HSE06 predicts that triclinic Sc4Zr3O12 (scandium zirconate) (P-1) has a calculated Eg (direct) of 5.89 eV.
r2SCAN+rVV10, against HSE06's band edges gives the carbon interstitial (C_i) in orthorhombic ordered Sb2Se1.5S1.5 (Pmc21) a donor energy level below the bottom of the conduction band of 0.43 eV.
r²SCAN predicts that the tetragonal NbCuSi2 (001) surface (P4/nmm) has a specific surface energy of 2.16 J/m^2.
r²SCAN predicts that the monoclinic Ti2V3C4 (201) surface (C2/m) has a specific surface energy of 2.38 J/m^2.
r²SCAN predicts that hexagonal Ta2NbAlB8 (P6/mmm) has an atomic volume of 9.0 Å3/atom.
r²SCAN gives the monoclinic Cu8In7RhSe8S8 (100) surface (C2) a specific surface energy of 0.48 J/m^2.
r²SCAN gives hexagonal CaNd5In3 (P-62m) a shear modulus of elasticity of 25 GPa and a tensile modulus of 64 GPa.
r2SCAN+rVV10 gives tetragonal Tl2HgSiTe4 (I-42m) a formation energy of -0.26 eV per atom.